Simulation summary

r2SCAN+rVV10 gives C<sub>12</sub>H<sub>8</sub>Br<sub>2</sub>N<sub>2</sub>O<sub>2</sub> (P2<sub>1</sub>/c) a minimum carbon–hydrogen bond distance d<sub>min</sub> of 1.08 angstrom, a minimum oxygen–nitrogen bond distance d<sub>min</sub> of 1.26 angstrom, a distance between nearest carbon atoms of 1.39 angstrom and a minimum carbon–bromine bond distance d<sub>min</sub> of 1.90 angstrom.
r²SCAN predicts that Ca<sub>2</sub>C<sub>2</sub>At (C2/c) has a distance between nearest carbon atoms of 1.29 angstrom, a minimum calcium–carbon bond distance d<sub>min</sub> of 2.44 angstrom and a minimum calcium–astatine bond distance d<sub>min</sub> of 3.37 angstrom.
r²SCAN gives SrLa<sub>2</sub>Fe<sub>6</sub>Si<sub>6</sub> (I4/mmm) a minimum iron–silicon bond distance d<sub>min</sub> of 2.36 angstrom, a minimum lanthanum–silicon bond distance d<sub>min</sub> of 3.18 angstrom and a minimum strontium–silicon bond distance d<sub>min</sub> of 3.26 angstrom.
r²SCAN predicts that Mg<sub>2</sub>SiS<sub>4</sub> (I-42m) has a minimum silicon–sulfur bond distance d<sub>min</sub> of 2.13 angstrom and a minimum magnesium–sulfur bond distance d<sub>min</sub> of 2.46 angstrom.